DD-PBE0 on HSE06 geometries predicts that the (B_C–O_i) defect complex in 4H-SiC [P63mc] (4H polytype, charge +2, spin 1/2, on the quasi-cubic site of C, about Cs symmetry, nucleus: Si with 3 C at 1.84 to 1.86 Å and 1 B at 1.96 Å, 1.96 Å from the atom with the most spin, mean of 2 alike) (remark: the isotropic part lacks core polarization) has a ²⁹Si isotropic hf coupling (A_xx + A_yy + A_zz)/3 of -13.9 MHz and a ²⁹Si anisotropic hyperfine parameter b (with A∥ = a + 2b) of -19.4 MHz.

PBEsol on HSE06 geometries predicts that the point defect Mn_Si in c-Si (charge +1, spin 1, about Td symmetry, nucleus: Si with 4 Si at 2.35 to 2.36 Å, 3.88 Å from the atom with the most spin, mean of 12 alike) (remark: may be spin-contaminated; the isotropic part lacks core polarization) has a ²⁹Si isotropic hf coupling (A_xx + A_yy + A_zz)/3 of -6.16 MHz and a ²⁹Si anisotropic hyperfine parameter b (with A∥ = a + 2b) of 0.24 MHz.

r2SCAN on HSE06 geometries predicts that the point defect V_Si in sinoite (Si2N2O) (charge -1, spin 1/2, about C1 symmetry, nucleus: Si with 1 O at 1.63 Å and 3 N at 1.72 to 1.73 Å, 3.7 Å from the atom with the most spin) (remark: this charge is never the stable one; the isotropic part lacks core polarization) has a ²⁹Si isotropic hf coupling (A_xx + A_yy + A_zz)/3 of 2.03 MHz and a ²⁹Si anisotropic hyperfine parameter b (with A∥ = a + 2b) of 0.24 MHz.

HSE06 predicts that the (O_N–V_N) defect complex in beta-Si3N4 (charge +1, spin 1/2, on the N site with 3 Si at a mean 1.73 Å and the N site with 3 Si at a mean 1.74 Å, about Cs symmetry, nucleus: Si with 3 N at 1.71 Å, 2.51 Å from the atom with the most spin) (remark: this charge is never the stable one; the isotropic part lacks core polarization) has a ²⁹Si isotropic hf coupling (A_xx + A_yy + A_zz)/3 of -268 MHz and a ²⁹Si anisotropic hyperfine parameter b (with A∥ = a + 2b) of -27.3 MHz.

HSE06 predicts that the point defect V_Si in zinc blende SiGe (an ordered alloy, charge -2, spin 1, about C3v symmetry, nucleus: Si with 4 Ge at 2.40 to 2.41 Å, 6.22 Å from the atom with the most spin, mean of 6 alike) (remark: the ground state is unsure; the isotropic part lacks core polarization) has a ²⁹Si isotropic hf coupling (A_xx + A_yy + A_zz)/3 of -4.89 MHz and a ²⁹Si anisotropic hyperfine parameter b (with A∥ = a + 2b) of -1.07 MHz.

DD-PBE0 on HSE06 geometries gives Pb on Si's site in α-quartz SiO2 [P3221] (charge +1, spin 1/2, about C1 symmetry, nucleus: Si with 4 O at 1.60 to 1.64 Å, 3.35 Å from the atom with the most spin) (remark: HSE06, which gave the structure, may spread the hole too far; the isotropic part lacks core polarization) a ²⁹Si isotropic hf coupling (A_xx + A_yy + A_zz)/3 of 1.91 MHz and a ²⁹Si anisotropic hyperfine parameter b (with A∥ = a + 2b) of -0.43 MHz.